At the MACE-MPA-0+D3(BJ) (machine-learned potential) level, ordered AlTe0.5Se0.5 (P-6m2) shows a C44 of 10.54 GPa and a ν (Hill average) of 0.268.